Relaxed structures from a DFT study of Si on As's site at the Ga core of the perfect 60° dislocation in GaAs (F-43m)

They can include metastable forms and reference structures, such as a clean host or a free molecule. Learned potentials proposed many of the starting structures, and made any amorphous part.

The defect in the dipole's cell (As287Ga288Si, charge -1), relaxed in r2SCAN:
576
Lattice="18.9511 -19.7375 -0.8986 22.6495 19.7375 0.508 0 0 16.0337" pbc="T T T"
As 24.842 -0.419 -0.223
As 23.022 -3.704 0.01
Ga 18.339 -2.879 -0.003
Ga 25.33 -2.858 -0.005
Ga 23.183 -6.166 0.138
As 16.102 -3.753 0.086
As 20.646 -16.86 0.211
Ga 23.026 -16.024 0.207
As 23.191 -13.558 0.236
As 25.609 -10.273 0.229
Ga 20.929 -9.45 0.222
As 20.876 -6.99 0.163
As 27.96 -6.914 0.201
Ga 16.269 -6.193 0.224
As 30.333 -3.431 0.172
Ga 16.123 -16.037 0.271
As 16.278 -13.581 0.329
Ga 25.556 -12.762 0.251
Ga 18.581 -12.74 0.267
As 18.625 -10.284 0.268
Ga 27.956 -9.43 0.269
Ga 30.303 -5.974 0.27
Ga 14.07 -9.479 0.387
As 14.013 -7.057 0.391
Ga 11.646 -3.018 0.416
As 11.139 -0.643 0.382
As 11.786 -10.287 0.513
Ga 32.858 -2.734 0.491
Ga 9.474 -6.369 0.622
As 7.161 -7.049 0.727
As 9.471 -3.986 0.745
As 40.424 -0.436 0.664
As 33.503 -0.31 0.728
Ga 35.906 0.442 0.693
As 36.464 2.868 0.84
Ga 5.168 -2.856 0.877
Ga 1.195 0.442 1.048
Ga 32.138 3.97 1.007
Ga 34.443 7.044 0.963
As 5.708 -0.439 1.074
Ga 8.134 0.332 1.068
As 8.824 2.744 1.138
As 29.902 3.109 1.144
As 32.131 6.36 1.064
As 11.317 6.004 1.25
Ga 27.563 7.073 1.24
Ga 29.814 10.281 1.166
Ga 11.36 3.453 1.265
Ga 13.654 6.926 1.327
As 13.659 9.446 1.275
As 27.523 9.495 1.26
Ga 16.003 10.274 1.349
Ga 25.331 13.588 1.342
Ga 25.452 3.741 1.405
As 18.408 6.151 1.408
As 25.314 6.189 1.356
Ga 20.716 6.98 1.403
As 20.671 9.443 1.377
Ga 22.975 10.28 1.352
As 23.027 12.738 1.381
As 16.063 12.762 1.353
Ga 18.423 13.558 1.397
As 25.502 16.041 1.421
As 14.447 -0.543 1.546
As 16.256 2.835 1.463
As 23.215 2.86 1.505
Ga 18.561 3.685 1.491
As 18.618 16.023 1.457
Ga 20.992 16.864 1.466
Ga 16.678 0.386 1.668
Ga 23.627 0.418 1.725
As 21.367 -0.439 1.751
As 28.267 -0.36 1.775
As 19.523 -3.715 2.024
Ga 21.8 -2.88 1.982
As 26.611 -3.651 2.054
Ga 14.934 -2.929 2.072
Ga 28.96 -2.757 2.113
Ga 30.262 0.896 2.061
Ga 19.538 -16.022 2.224
Ga 22.041 -12.732 2.241
As 22.095 -10.267 2.229
Ga 24.426 -9.448 2.223
As 17.422 -7.013 2.228
As 24.393 -6.974 2.159
Ga 19.701 -6.17 2.158
Ga 26.721 -6.127 2.181
As 17.203 -16.883 2.261
As 19.712 -13.563 2.264
Ga 15.181 -12.73 2.347
As 29.12 -10.315 2.292
Ga 17.484 -9.459 2.277
As 31.477 -6.886 2.304
As 15.2 -10.295 2.376
Ga 12.871 -6.264 2.413
As 12.751 -3.851 2.4
Ga 10.638 -9.521 2.541
Ga 33.853 -6.117 2.453
As 34.012 -3.632 2.5
As 10.614 -7.122 2.599
Ga 36.447 -2.861 2.568
As 36.97 -0.43 2.686
Ga 39.35 0.421 2.678
Ga 6.073 -6.207 2.756
Ga 8.46 -3.094 2.792
Ga 32.567 0.727 2.776
As 6.157 -3.775 2.856
Ga 35.46 3.787 2.863
As 35.54 6.211 2.945
As 2.269 -0.414 3.047
As 33.17 3.084 2.982
As 9.047 -0.727 3.094
Ga 4.648 0.437 3.076
As 5.206 2.864 3.107
Ga 7.655 3.622 3.137
Ga 30.995 7.115 3.091
As 30.964 9.517 3.148
Ga 28.763 3.9 3.165
As 7.762 6.114 3.161
As 28.717 6.309 3.229
Ga 10.141 6.894 3.233
As 12.67 2.706 3.308
Ga 12.49 10.324 3.258
Ga 26.394 10.305 3.28
As 26.425 12.742 3.329
Ga 13.149 0.236 3.428
As 26.599 2.91 3.421
Ga 14.992 3.636 3.424
As 14.881 6.123 3.354
As 21.885 6.158 3.414
Ga 17.21 6.966 3.398
Ga 24.164 7.006 3.363
As 17.181 9.444 3.362
As 24.113 9.456 3.35
Ga 19.511 10.263 3.381
As 19.572 12.73 3.398
Ga 21.9 13.564 3.395
Ga 24.43 16.89 3.44
As 19.769 2.857 3.522
Ga 22.046 3.7 3.493
As 22.095 16.023 3.46
As 17.901 -0.446 3.72
Ga 20.162 0.409 3.713
Ga 27.055 0.491 3.724
As 24.828 -0.432 3.779
As 23.021 -3.706 4.018
Ga 18.339 -2.88 4.006
Ga 25.33 -2.868 4.015
Ga 23.185 -6.168 4.147
As 16.102 -3.754 4.094
As 20.647 -16.859 4.22
Ga 23.027 -16.024 4.216
As 23.192 -13.557 4.245
As 25.61 -10.272 4.238
Ga 20.929 -9.45 4.231
As 20.877 -6.99 4.171
As 27.961 -6.917 4.212
Ga 16.269 -6.194 4.232
As 30.341 -3.435 4.196
Ga 16.122 -16.037 4.278
As 16.276 -13.581 4.337
Ga 25.556 -12.763 4.26
Ga 18.58 -12.74 4.275
As 18.625 -10.284 4.276
Ga 27.957 -9.434 4.277
Ga 30.305 -5.988 4.279
Ga 14.069 -9.48 4.396
As 14.013 -7.058 4.399
Ga 11.645 -3.019 4.425
As 11.139 -0.644 4.391
As 11.785 -10.289 4.522
Ga 32.875 -2.739 4.501
Ga 9.474 -6.369 4.631
As 7.161 -7.05 4.735
As 40.426 -0.436 4.674
As 33.5 -0.315 4.743
Ga 35.909 0.443 4.701
As 9.47 -3.986 4.754
As 36.46 2.868 4.848
Ga 5.168 -2.856 4.886
Ga 32.137 3.967 5.018
Ga 34.443 7.042 4.971
As 5.707 -0.439 5.082
Ga 8.134 0.331 5.076
Ga 1.196 0.442 5.057
As 8.824 2.744 5.147
As 32.13 6.357 5.072
As 29.9 3.113 5.158
Ga 29.813 10.279 5.175
Ga 11.36 3.452 5.274
As 11.317 6.003 5.258
Ga 13.655 6.924 5.335
Ga 27.563 7.072 5.251
As 13.659 9.445 5.283
As 27.522 9.494 5.268
Ga 25.454 3.736 5.423
As 18.408 6.151 5.417
As 25.315 6.184 5.364
Ga 20.715 6.98 5.413
As 20.671 9.443 5.386
Ga 16.004 10.273 5.357
Ga 22.975 10.28 5.362
As 23.027 12.738 5.39
As 16.064 12.761 5.361
Ga 18.424 13.558 5.406
Ga 25.331 13.588 5.35
As 25.502 16.041 5.429
As 16.256 2.834 5.471
As 23.215 2.858 5.514
Ga 18.56 3.685 5.501
As 18.62 16.022 5.466
Ga 20.994 16.864 5.475
As 14.446 -0.543 5.554
Ga 16.676 0.385 5.676
Ga 23.627 0.416 5.742
As 21.367 -0.44 5.759
As 28.275 -0.359 5.786
As 19.523 -3.716 6.032
Ga 21.801 -2.881 5.993
As 26.608 -3.654 6.07
Ga 14.934 -2.929 6.08
Ga 28.956 -2.769 6.13
Ga 30.267 0.905 6.079
Ga 19.537 -16.022 6.232
Ga 22.041 -12.732 6.25
As 22.095 -10.267 6.237
Ga 24.426 -9.45 6.232
As 17.422 -7.013 6.236
As 24.392 -6.974 6.169
Ga 19.701 -6.17 6.167
Ga 26.721 -6.132 6.193
As 17.201 -16.883 6.269
As 19.711 -13.563 6.272
As 29.12 -10.316 6.301
Ga 17.484 -9.459 6.285
As 31.478 -6.888 6.315
Ga 15.18 -12.73 6.356
As 15.2 -10.295 6.385
Ga 12.87 -6.265 6.421
As 12.751 -3.852 6.408
Ga 10.638 -9.522 6.549
Ga 33.855 -6.12 6.462
As 34.015 -3.636 6.513
As 10.613 -7.123 6.607
Ga 36.45 -2.862 6.578
As 36.967 -0.43 6.696
Ga 39.349 0.42 6.687
Ga 6.073 -6.208 6.764
Ga 8.46 -3.094 6.8
Ga 32.57 0.729 6.793
As 6.157 -3.776 6.864
Ga 35.461 3.788 6.873
As 33.17 3.086 6.993
As 35.539 6.211 6.954
As 9.048 -0.727 7.103
As 2.269 -0.414 7.056
Ga 4.648 0.437 7.085
As 5.206 2.864 7.116
Ga 7.655 3.622 7.146
Ga 30.995 7.112 7.101
Ga 28.762 3.899 7.187
As 7.762 6.114 7.17
As 28.717 6.309 7.239
Ga 10.142 6.893 7.242
As 30.964 9.516 7.157
As 12.67 2.706 7.317
Ga 12.491 10.321 7.266
Ga 26.394 10.304 7.289
As 26.425 12.741 7.338
Ga 13.149 0.235 7.437
As 26.599 2.907 7.437
Ga 14.992 3.635 7.432
As 14.881 6.121 7.363
As 21.886 6.157 7.422
Ga 17.21 6.966 7.407
Ga 24.166 7.001 7.374
As 17.181 9.444 7.37
As 24.114 9.453 7.358
Ga 19.511 10.263 7.39
As 19.572 12.729 7.407
Ga 21.901 13.565 7.404
Ga 24.431 16.89 7.449
As 19.77 2.857 7.53
Ga 22.048 3.699 7.506
As 22.096 16.023 7.469
As 17.9 -0.446 7.728
Ga 20.162 0.408 7.723
Ga 27.054 0.489 7.745
As 24.826 -0.433 7.79
As 23.02 -3.706 8.029
Ga 18.338 -2.88 8.014
Ga 25.329 -2.868 8.034
As 16.102 -3.754 8.102
As 20.646 -16.86 8.228
Ga 23.026 -16.024 8.224
As 25.609 -10.273 8.247
Ga 20.929 -9.451 8.239
As 20.876 -6.991 8.179
As 27.96 -6.918 8.223
Ga 16.269 -6.194 8.24
Ga 23.184 -6.169 8.158
As 30.339 -3.437 8.207
Ga 16.121 -16.037 8.287
As 16.276 -13.582 8.345
As 23.191 -13.557 8.253
Ga 25.556 -12.763 8.268
Ga 18.58 -12.741 8.283
As 18.625 -10.285 8.284
Ga 27.956 -9.435 8.287
Ga 30.304 -5.99 8.289
Ga 14.069 -9.481 8.404
As 14.012 -7.058 8.407
Ga 11.645 -3.019 8.433
As 11.139 -0.644 8.399
As 11.785 -10.289 8.53
Ga 32.875 -2.738 8.512
Ga 9.474 -6.369 8.639
As 7.161 -7.05 8.743
As 40.424 -0.436 8.682
Ga 35.906 0.443 8.712
As 9.471 -3.986 8.762
As 33.497 -0.315 8.758
Ga 5.168 -2.856 8.894
As 36.46 2.868 8.857
Ga 32.134 3.965 9.032
Ga 34.442 7.042 8.981
As 5.708 -0.44 9.091
Ga 8.134 0.331 9.085
Ga 1.195 0.442 9.066
As 32.13 6.356 9.081
As 8.824 2.744 9.155
As 29.899 3.111 9.175
Ga 29.813 10.28 9.183
Ga 11.36 3.452 9.282
As 11.317 6.003 9.267
Ga 13.655 6.923 9.343
Ga 27.563 7.07 9.264
As 13.66 9.443 9.291
As 27.522 9.493 9.277
Ga 25.461 3.729 9.449
As 18.408 6.151 9.425
As 25.317 6.179 9.374
Ga 20.716 6.979 9.422
As 20.671 9.442 9.394
Ga 16.004 10.272 9.366
Ga 22.975 10.28 9.369
As 23.027 12.737 9.398
As 16.065 12.76 9.371
Ga 18.424 13.558 9.414
Ga 25.331 13.588 9.358
As 25.502 16.041 9.438
As 16.256 2.834 9.48
As 23.218 2.857 9.524
Ga 18.561 3.684 9.51
As 18.62 16.022 9.476
Ga 20.993 16.864 9.484
As 14.447 -0.543 9.562
Ga 16.678 0.385 9.685
As 21.366 -0.44 9.765
As 28.259 -0.357 9.798
Ga 23.627 0.414 9.759
As 19.521 -3.716 10.04
Ga 21.798 -2.881 10.004
As 26.609 -3.652 10.084
Ga 14.934 -2.929 10.088
Ga 28.958 -2.761 10.143
Ga 30.255 0.892 10.083
Ga 19.536 -16.023 10.24
As 22.095 -10.267 10.246
Ga 24.425 -9.449 10.241
As 17.422 -7.013 10.244
As 24.391 -6.975 10.178
Ga 19.7 -6.17 10.176
Ga 26.719 -6.129 10.204
As 17.2 -16.883 10.277
As 19.711 -13.564 10.28
Ga 22.04 -12.733 10.258
As 29.12 -10.317 10.31
Ga 17.484 -9.459 10.293
As 31.478 -6.892 10.323
Ga 15.181 -12.73 10.364
As 15.2 -10.295 10.393
Ga 12.871 -6.264 10.43
As 12.751 -3.851 10.416
Ga 33.853 -6.119 10.47
As 34.012 -3.634 10.525
Ga 10.638 -9.521 10.557
As 10.614 -7.122 10.616
Ga 36.446 -2.862 10.586
As 36.965 -0.43 10.706
Ga 39.346 0.42 10.695
Ga 6.073 -6.207 10.772
Ga 8.46 -3.094 10.809
Ga 32.558 0.73 10.81
As 6.158 -3.776 10.872
Ga 35.46 3.787 10.882
As 33.17 3.086 11.004
As 35.54 6.211 10.963
As 9.048 -0.727 11.111
As 2.269 -0.414 11.064
Ga 4.648 0.437 11.093
As 5.205 2.864 11.124
Ga 30.993 7.114 11.109
Ga 7.654 3.621 11.154
Ga 28.76 3.891 11.211
As 7.761 6.113 11.178
As 28.718 6.304 11.249
Ga 10.141 6.893 11.25
As 30.964 9.517 11.164
As 12.67 2.706 11.325
Ga 12.49 10.32 11.273
Ga 26.395 10.304 11.297
As 26.425 12.741 11.346
Ga 13.149 0.236 11.445
As 26.606 2.876 11.446
Ga 14.992 3.636 11.441
As 14.881 6.122 11.372
As 21.886 6.157 11.43
Ga 17.21 6.966 11.416
Ga 24.166 7.004 11.38
As 17.181 9.444 11.379
As 24.114 9.455 11.365
Ga 19.511 10.263 11.398
As 19.572 12.729 11.416
Ga 21.9 13.564 11.412
As 19.771 2.857 11.539
Ga 22.049 3.698 11.514
As 22.096 16.023 11.478
Ga 24.43 16.89 11.457
As 17.903 -0.445 11.737
Ga 20.166 0.408 11.732
As 24.84 -0.423 11.787
Ga 27.102 0.453 11.84
As 23.018 -3.707 12.035
Ga 18.34 -2.879 12.023
Ga 25.324 -2.86 12.048
As 16.103 -3.752 12.111
As 20.645 -16.86 12.236
Ga 23.025 -16.025 12.232
Ga 20.928 -9.452 12.248
As 20.875 -6.992 12.187
As 27.959 -6.919 12.232
Ga 16.27 -6.192 12.249
Ga 23.181 -6.168 12.166
As 30.33 -3.448 12.224
Ga 16.12 -16.038 12.295
As 23.191 -13.558 12.262
Ga 25.555 -12.763 12.276
Ga 18.579 -12.741 12.292
As 18.624 -10.285 12.292
As 25.608 -10.274 12.256
Ga 27.955 -9.433 12.294
Ga 30.302 -5.985 12.293
As 16.276 -13.582 12.353
Ga 14.072 -9.477 12.412
As 14.014 -7.055 12.416
Ga 11.646 -3.019 12.441
As 11.139 -0.644 12.408
As 11.788 -10.283 12.538
Ga 32.856 -2.736 12.518
Ga 9.474 -6.369 12.648
As 40.424 -0.436 12.69
Ga 35.894 0.441 12.721
As 7.162 -7.049 12.752
As 9.471 -3.986 12.77
As 33.487 -0.313 12.774
Ga 5.168 -2.856 12.902
As 36.46 2.866 12.866
Ga 32.144 3.982 13.043
Ga 34.449 7.049 12.989
As 5.708 -0.439 13.099
Ga 8.134 0.331 13.093
Ga 1.195 0.442 13.074
As 32.137 6.37 13.089
As 8.824 2.744 13.164
As 29.925 3.108 13.182
Ga 29.814 10.28 13.191
Ga 11.36 3.453 13.291
As 11.317 6.004 13.275
Ga 27.564 7.072 13.269
As 13.658 9.445 13.301
As 27.523 9.494 13.285
Ga 25.462 3.734 13.435
As 18.409 6.151 13.433
As 25.316 6.183 13.378
Ga 13.654 6.925 13.352
Ga 20.716 6.98 13.429
As 20.671 9.443 13.402
Ga 16.003 10.273 13.374
Ga 22.975 10.28 13.377
As 23.028 12.738 13.406
As 16.063 12.761 13.38
Ga 18.423 13.558 13.422
Ga 25.331 13.588 13.367
As 25.502 16.041 13.446
As 16.256 2.835 13.488
As 23.221 2.855 13.53
Ga 18.561 3.684 13.517
As 18.618 16.022 13.484
Ga 20.992 16.864 13.492
As 14.448 -0.543 13.571
Ga 16.678 0.386 13.693
As 21.372 -0.438 13.775
Si 28.305 -0.354 13.801
Ga 23.639 0.409 13.756
As 19.523 -3.715 14.049
Ga 21.8 -2.879 14.01
As 26.616 -3.659 14.081
Ga 14.934 -2.929 14.097
Ga 28.941 -2.666 14.13
Ga 30.249 0.872 14.083
Ga 19.535 -16.024 14.248
Ga 24.421 -9.453 14.249
As 24.386 -6.982 14.185
Ga 19.701 -6.168 14.184
Ga 26.708 -6.126 14.207
As 17.2 -16.884 14.286
As 19.709 -13.565 14.289
Ga 22.039 -12.735 14.266
As 22.092 -10.271 14.254
As 29.12 -10.315 14.318
Ga 17.486 -9.457 14.302
As 17.423 -7.011 14.253
As 31.475 -6.885 14.332
Ga 15.186 -12.724 14.373
As 15.203 -10.29 14.402
Ga 12.871 -6.264 14.438
As 12.751 -3.851 14.425
Ga 33.851 -6.116 14.478
As 34.008 -3.632 14.528
Ga 10.639 -9.52 14.566
As 10.614 -7.121 14.624
Ga 36.443 -2.861 14.594
As 36.966 -0.43 14.711
Ga 39.346 0.42 14.702
Ga 6.074 -6.207 14.781
Ga 8.46 -3.094 14.817
Ga 32.535 0.758 14.821
As 6.158 -3.775 14.881
Ga 35.47 3.799 14.891
As 33.187 3.1 15.01
As 35.547 6.22 14.971
As 9.048 -0.727 15.119
As 2.269 -0.414 15.072
Ga 4.647 0.437 15.102
As 5.205 2.864 15.132
Ga 30.993 7.115 15.116
Ga 7.654 3.622 15.163
Ga 28.755 3.893 15.187
As 7.761 6.114 15.187
As 30.965 9.518 15.174
As 12.67 2.707 15.334
As 28.718 6.306 15.255
Ga 10.141 6.895 15.258
Ga 12.489 10.326 15.283
Ga 26.395 10.305 15.305
Ga 14.992 3.636 15.449
As 14.881 6.123 15.38
As 21.886 6.157 15.438
Ga 17.21 6.966 15.423
Ga 24.166 7.003 15.386
As 17.181 9.444 15.387
As 24.114 9.455 15.374
Ga 19.51 10.264 15.406
As 19.571 12.73 15.424
As 26.425 12.742 15.354
Ga 21.9 13.564 15.42
Ga 13.149 0.236 15.454
As 19.771 2.857 15.546
As 26.592 2.904 15.451
Ga 22.049 3.699 15.515
As 22.095 16.023 15.486
Ga 24.43 16.89 15.466
As 17.902 -0.445 15.745
Ga 20.165 0.409 15.737
Ga 27.092 0.473 15.678
